Simulation summary

| crystal | space group | theory | result |
|---|---|---|---|
| La2Ir4ZnGa3 | P-4m2 | r2SCAN | Zn 3d PDOS per atom integrated over occupied states 9.9; centre of gravity of the occupied Zn 3d states with respect to the Fermi energy -7.25 eV; Ga 4s PDOS per atom integrated over occupied states 1.2; centre of gravity of the occupied Ga 4s states with respect to the Fermi energy -7.13 eV; Ga 4p PDOS per atom integrated over occupied states 2.2; centre of gravity of the occupied Ga 4p states with respect to the Fermi energy -3.36 eV |
| monoclinic Nb₂W₃Mo₆ | C2/m | r2SCAN | Nb 4d PDOS per atom integrated over occupied states 4.2; centre of gravity of the occupied Nb 4d states with respect to the Fermi energy -2.31 eV; W 5d PDOS per atom integrated over occupied states 4.9; centre of gravity of the occupied W 5d states with respect to the Fermi energy -2.78 eV; Mo 4d PDOS per atom integrated over occupied states 5.2; centre of gravity of the occupied Mo 4d states with respect to the Fermi energy -2.81 eV |
| LiRu2B2 | P4/mbm | r2SCAN | Ru 4d PDOS per atom integrated over occupied states 7.3; centre of gravity of the occupied Ru 4d states with respect to the Fermi energy -3.56 eV; B 2p PDOS per atom integrated over occupied states 2.4; centre of gravity of the occupied B 2p states with respect to the Fermi energy -5.08 eV |
| CsNaThF6 | P-3 | r2SCAN | Cs 5p PDOS per atom integrated over occupied states 5.9; VBM-referenced center of mass of the occupied Cs 5p partial DOS -4.17 eV; Th 6d PDOS per atom integrated over occupied states 1.1; VBM-referenced center of mass of the occupied Th 6d partial DOS -2.21 eV; Th 5f PDOS per atom integrated over occupied states 0.5; VBM-referenced center of mass of the occupied Th 5f partial DOS -1.30 eV |
| tetragonal GaZrMoO₆ | P4₂nm | r2SCAN+U | Ga 4s PDOS per atom integrated over occupied states 0.5; VBM-referenced center of mass of the occupied Ga 4s partial DOS -6.45 eV; Ga 4p PDOS per atom integrated over occupied states 0.7; VBM-referenced center of mass of the occupied Ga 4p partial DOS -4.65 eV; Zr 4d PDOS per atom integrated over occupied states 1.7; VBM-referenced center of mass of the occupied Zr 4d partial DOS -3.96 eV |
| orthorhombic NiAuSn | Pnma | r2SCAN | Sn 5p PDOS per atom integrated over occupied states 2.9; centre of gravity of the occupied Sn 5p states with respect to the Fermi energy -3.79 eV |
| PbSbO2Br | Cmcm | r2SCAN | Pb 6s PDOS per atom integrated over occupied states 1.9; VBM-referenced center of mass of the occupied Pb 6s partial DOS -6.12 eV; Pb 6p PDOS per atom integrated over occupied states 1.0; VBM-referenced center of mass of the occupied Pb 6p partial DOS -3.25 eV; Sb 5s PDOS per atom integrated over occupied states 1.6; VBM-referenced center of mass of the occupied Sb 5s partial DOS -6.45 eV |
| monoclinic BaLaCr₂O₈ | C2 | r2SCAN+U | Ba 5p PDOS per atom integrated over occupied states 5.9; centre of gravity of the occupied Ba 5p states with respect to the Fermi energy -12.68 eV; La 5d PDOS per atom integrated over occupied states 1.0; centre of gravity of the occupied La 5d states with respect to the Fermi energy -5.17 eV; La 4f PDOS per atom integrated over occupied states 0.2; centre of gravity of the occupied La 4f states with respect to the Fermi energy -4.20 eV |